Computed values

Within HSE06, a Be dopant on a C site in 4H-SiC (on the 2a site with 4 Si neighbours at a mean 1.89 Å) is found to have a distance from the Be atom to its nearest neighbour, Si (charge 0) of 1.98 Å, a displacement of the Be atom from the lattice site (charge 0) of 0.08 Å, a distance from the Be atom to its nearest neighbour, Si (charge -1) of 1.97 Å and a displacement of the Be atom from the lattice site (charge -1) of 0.07 Å.